First-principles data

Task: estimate the r2SCAN+rVV10 shifted to the HSE06 gap result for trigonal TlPbPuBr$_{6}$ (space group P$\bar{3}$1c).
Answer: refractive index at 589 nm (across c) 1.94 and refractive index at 589 nm (along c) 1.89

Q: What does r2SCAN+U shifted to the HSE06 gap give for orthorhombic ZnFeF$_{4}$ (space group Cmmm)?
A: The refractive index at 589 nm (along a) is 1.55, the refractive index at 589 nm (along b) is 1.54 and the refractive index at 589 nm (along c) is 1.56.

Task: estimate the r2SCAN shifted to the HSE06 gap result for tetragonal CaSeO$_{4}$ (space group I4$_{1}$/amd).
Answer: refractive index at 589 nm (across c) 1.70 and refractive index at 589 nm (along c) 1.78

Q: What does r2SCAN+rVV10 shifted to the HSE06 gap give for tetragonal CsHBr$_{2}$ (space group I4/mcm)?
A: The refractive index at 589 nm (across c) is 1.78 and the refractive index at 589 nm (along c) is 1.64.

Q: What does r2SCAN+rVV10 shifted to the HSE06 gap give for Sc(HCO2)3 (space group R-3c)?
A: The refractive index at 589 nm (across c) is 1.57 and the refractive index at 589 nm (along c) is 1.84.

Task: estimate the r2SCAN+U shifted to the HSE06 gap result for triclinic Ca$_{5}$Y$_{3}$Mn$_{3}$Ti$_{5}$O$_{24}$ (space group P1).
Answer: refractive index at 589 nm (at 11° from c) 2.44, refractive index at 589 nm (at 41° from b) 2.50 and refractive index at 589 nm (at 41° from a) 3.10

Q: What does r2SCAN shifted to the HSE06 gap give for monoclinic Mg$_{2}$ScNpN$_{4}$ (space group P2/m)?
A: The refractive index at 589 nm (at 33° from a) is 2.56, the refractive index at 589 nm (at 15° from c) is 2.98 and the refractive index at 589 nm (along b) is 3.48.

Task: estimate the r2SCAN+rVV10 shifted to the HSE06 gap result for Na2SnTeS4 (space group I-4).
Answer: refractive index at 589 nm (across c) 3.08 and refractive index at 589 nm (along c) 2.39

Q: What does r2SCAN+rVV10 shifted to the HSE06 gap give for monoclinic Ag$_{2}$HgGeTe$_{3}$Se (space group Cm)?
A: The refractive index at 589 nm (nearly perpendicular to the ab plane) is 3.22, the refractive index at 589 nm (at 9° from a) is 3.09 and the refractive index at 589 nm (along b) is 3.58.

Task: estimate the r2SCAN shifted to the HSE06 gap result for LiCd2IO6 (space group R-3).
Answer: refractive index at 589 nm (across c) 1.99 and refractive index at 589 nm (along c) 1.97

Q: What does r2SCAN+rVV10 shifted to the HSE06 gap give for 3R-Lu$_{2}$CCl$_{2}$?
A: The refractive index at 589 nm (across c) is 2.95 and the refractive index at 589 nm (along c) is 2.55.

Task: estimate the r2SCAN shifted to the HSE06 gap result for rhombohedral ZnScGaO$_{4}$ (space group R3m).
Answer: refractive index at 589 nm (across c) 1.96 and refractive index at 589 nm (along c) 1.93